First-principles data

substitutional indium on an titanium site in a-Ti42C17N41 (mean over sites) was studied in PBEsol on r2SCAN geometries (remark: not checked against measurements; a learned potential made the glass; some hops differ from the host atom's; sites were chosen for an easy hop of the host's atom), where its dopant–vacancy pair binding energy, adjacent Ti vacancy, positive if attractive equals 0.66 eV.
the gas-phase reaction HfCpCl3 + SiH(OSiH3)3 → Hf(Si(OSiH3)3)Cl3 + CpH (second reactant: a molecular model of a hydride; surface modeled: silica) was studied in transition-state theory with Eckart tunneling on ωB97M-V//ωB97X-D3(BJ) (remark: not checked against measurements; another of the model's groups binds in the highest saddle, which may lie too low), where its log₁₀ reaction probability per collision (100 °C, high-pressure limit) equals -40.2, its log₁₀ reaction probability per collision (200 °C, high-pressure limit) equals -33.3, its log₁₀ reaction probability per collision (300 °C, high-pressure limit) equals -28.7 and its log₁₀ reaction probability per collision (400 °C, high-pressure limit) equals -25.5.
A Ga atom (bonded to 4 O; 3.74 Å from the defect) at an O vacancy holding one H (charge -1; as H on metal; the missing O was bonded to 3 Ga; nearest metals Ga at 1.4 Å, Ga at 1.6 Å, Ga at 2.2 Å, Ga at 3.4 Å and Zn at 3.4 Å) in a-GaZnO (Ga:Zn = 2:1) was studied in HSE06 on r2SCAN geometries (remark: such values missed their lab check; a learned potential made the glass; metals trap two of the electrons, and in HSE06 such forms are almost never as stable as charge +1), where its ⁷¹Ga NMR quadrupolar coupling parameter C_Q equals 10.2 MHz.
Within ωB97X-D3(BJ), the ligand-exchange pathway from RuOF4 + AlH3 to RuH(O)F3 + AlH2F in the gas phase is found to have an internuclear separation of the reacting Ru–F bond in the first reactant of 1.83 Å, a Ru–F Mayer bond order in the first reactant (reacting bond) of 0.83, a q_Hirshfeld(Ru) in the first reactant of 1.00 e, an internuclear distance of the reacting Al–H bond in the second reactant of 1.59 Å, a MBO of the reacting Al–H bond in reactant 2 of 0.95 and a q_Hirshfeld(Al) in reactant 2 of 0.49 e.
the reaction SiH2Cl2* → SiHCl2* + H* on Si-terminated IrSi(011) (axes b < a < c) was studied in harmonic transition-state theory on rev-vdW-DF2 (remark: this method missed its lab check on barriers), where its base-10 logarithm of the forward reaction rate constant in s⁻¹ at 200 °C equals 11.9, its base-10 logarithm of the forward reaction rate constant in s⁻¹ at 300 °C equals 12.0, its base-10 logarithm of the forward reaction rate constant in s⁻¹ at 400 °C equals 12.0, its log10 of the reverse rate coefficient in s⁻¹ per surface site at 300 °C, for unit coverages of the reacting species equals -1.7 and its log10 of the reaction probability per gas-surface collision at 300 °C equals -0.5.
Al(EtCp)Cl adsorbed on Al/Co-terminated CoAl(110) was studied in rev-vdW-DF2, where its nearest surface Co distance from adsorbate Al equals 2.40 Å, its shortest adsorbate-surface Al-Al bond length equals 2.54 Å, its nearest surface Co distance from adsorbate C equals 2.07 Å, its nearest surface Al distance from adsorbate C equals 2.27 Å, its longest intra-adsorbate C-C bond length equals 1.53 Å and its Al–C bond length in the adsorbate equals 2.17 Å.
Within r2SCAN + T-matrix and Boltzmann transport, a boron substitutional on gallium (B_Ga) in GaInZnO4 (space group No. 160) (ordered model, neutral, 1e20 defects/cm³) (remark: this method missed its lab check; the real, disordered material conducts heat much less well) is found to have an average mass-only phonon-defect scattering rate at 0.5 THz of 0.0040 ns⁻¹, an average mass-only phonon-defect scattering rate at 1 THz of 0.059 ns⁻¹, an average mass-only phonon-defect scattering rate at 1.5 THz of 0.29 ns⁻¹, an average mass-only phonon-defect scattering rate at 2 THz of 0.81 ns⁻¹, an average mass-only phonon-defect scattering rate at 3 THz of 1.4 ns⁻¹ and an average mass-only phonon-defect scattering rate at 4 THz of 4.0 ns⁻¹.
the gas-phase dissociation GeEt4⁺ → GeEt3⁺ + C2H5 was studied in ωB97M-V//ωB97X-D3(BJ) (remark: not checked against measurements), where its dissociation energy D_0 equals 0.96 eV.
Within HSE06 ΔSCF on r2SCAN+rVV10 geometries, an Al atom (bonded to 2 C and Cl, and to O of the surface) of intact adsorbed AlMe2Cl on OH-terminated amorphous Al2O3 (7.2 OH nm⁻²) (coverage 0.90 per nm²) (remark: not checked against measurements; one small patch, and a learned potential made the glass; the surface is metastable, as it has a lower form; a bond of the surface opens) is found to have an Al 2p3/2 core-level shift (CLS) referenced to Al coordinated by 2 C and Cl in the free AlMe2Cl molecule of -2.02 eV.
the Σ17 (410)[001] symmetric tilt grain boundary in fcc Ir was studied in RPBE (remark: not checked against measurements), where its W_sep (work of separation) equals 3.70 J/m2.
rock salt Al0.83Sc0.17N with In on 2.08% of the cation sites (stress-free, one quasi-random Al39Sc8InN48 cell) was studied in r2SCAN+rVV10, where its ECN(Al) equals 5.9, its average bond distance of Al to its bonded neighbors equals 2.048 Å, its ECN(Sc) equals 5.9, its average bond distance of Sc to its bonded neighbors equals 2.142 Å, its ECN(In) equals 5.9 and its average bond distance of In to its bonded neighbors equals 2.159 Å.
A hydrogen interstitial (H_i) in 2H-WS2 (2H polytype, at the measured lattice, charge -1, atom: S with 3 W at 2.37 to 2.40 Å, 4.4 Å from the defect) was studied in r2SCAN ΔSCF (remark: such values missed their lab check, which had only other elements), where its S 2p BE shift vs. pristine crystal equals -0.45 eV, its initial-state contribution to the S 2p core-level shift relative to the perfect crystal equals -0.45 eV and its final-state relaxation contribution to the S 2p BE shift from the perfect-lattice value equals 0.00 eV.
Within PBEsol on HSE06 geometries, a tungsten substitutional on hafnium (W_Hf) in m-HfO2 (charge -2, spin 1, about C1 symmetry, nucleus: Hf with 7 O at 2.01 to 2.27 Å, 3.19 Å from the atom with the most spin) (remark: hardly checked against measurements for such a metal; this charge is never the stable one; the isotropic part lacks core polarization) is found to have a ¹⁷⁷Hf Fermi contact hyperfine interaction of 13.5 MHz and a ¹⁷⁷Hf dipolar HFC A_dip (A∥ = A_iso + 2A_dip) of 0.34 MHz.
A gallium substitutional on titanium (Ga_Ti) in rutile TiO2 was studied in r2SCAN meta-GGA, where its Bader charge of the Ga atom in charge state +1 equals 2.06 e and its Bader charge of the Ga atom in charge state -1 equals 2.06 e.
The reaction H* + H* → H2(g) (recombinative desorption) at neighbouring atoms of two dimers in one row (Ge-H and Ge-H) on otherwise clean Ge(001)-2×1 with one Sb atom at the other end of the first atom's dimer (2.56 nm² cell) was studied in r2SCAN+rVV10 (remark: not checked against measurements), where its energy of reaction to the separated products equals 1.31 eV, its ΔE_rxn (adsorbed products, before desorption) equals 1.25 eV and its energy needed to release the adsorbed product into the gas phase equals 0.06 eV.
Within LAK ΔSCF on r2SCAN geometries, an O atom (neighbours Ga at 1.82 Å (which has 4 O), Zn at 1.93 Å (4 O), Zn at 1.93 Å (4 O); 3.33 Å from the defect) at an O vacancy holding one H (charge +1; as H on metal; the missing O was bonded to 1 Ga and 3 Zn; nearest metals Ga at 1.8 Å, Zn at 1.9 Å, Zn at 2.4 Å, Zn at 3.0 Å and Zn at 3.2 Å) in a-GaZnO (Ga:Zn = 1:2) (remark: not checked against measurements; a learned potential made the glass; without the cell's charged background, about 0.2 eV higher per unit of positive charge) is found to have a ΔBE(O 1s) relative to the O mean in the defect-free film of -0.14 eV.